First-principles data

r²SCAN gives Na3UV2S6 (#12) a formation energy of -1.55 eV per atom.
r²SCAN predicts that Eu6NpO12 (R-3) has a C15 of 1.0 GPa.
r2SCAN+rVV10 shifted to the HSE06 gap predicts that RbZnPuSe3 (#63) has a refractive index n (λ → ∞) of 2.25, an ε∞ of 5.04, a real refractive index (589 nm) of 2.38, a Δn (long-wavelength limit) of 0.187, an optical anisotropy Δn (589 nm) of 0.296 and a threshold energy for direct absorption of 1 per micrometer of 2.64 eV.
r²SCAN gives MgGa2TeS6 (#15) a mean Mg Bader volume of 5.8 Å^3, a mean Ga Bader volume of 12.4 Å^3, a mean Te Bader volume of 21.3 Å^3 and a mean S Bader volume of 27.6 Å^3.